[r²SCAN] Li2AgTaTe4 (P-42m), elements: Ag and Li: lowest Ag–Li antisite pair formation energy = 0.08 eV